First-principles data

BaSr2O3 (P-3m1)
functional: DFT (r2SCAN)
Fröhlich coupling constant α_h: 5.0
electron Fröhlich coupling constant: 2.8

GaAlP2 (R3m)
functional: DFT (r2SCAN)
Fröhlich coupling constant α_h: 0.30
electron Fröhlich coupling constant: 0.24

Sr2ZnS3 (Pnma)
functional: DFT (r2SCAN)
Fröhlich coupling constant α_h: 2.7
electron Fröhlich coupling constant: 1.8

Sn2OF5 (C2/m)
functional: DFT (r2SCAN)
Fröhlich coupling constant α_h: 8.3
electron Fröhlich coupling constant: 3.6

In2AsP (I-42d)
functional: DFT (r2SCAN)
Fröhlich coupling constant α_h: 0.25
electron Fröhlich coupling constant: 0.079

γ-Ca2GeO4
functional: DFT (r2SCAN)
Fröhlich coupling constant α_h: 7.0
electron Fröhlich coupling constant: 2.0

Al4CO4 (Cmc21)
functional: DFT (r2SCAN)
Fröhlich coupling constant α_h: 5.3
electron Fröhlich coupling constant: 1.1

MgZn7O8 (Cm)
functional: DFT (r2SCAN)
Fröhlich coupling constant α_h: 2.3
electron Fröhlich coupling constant: 0.83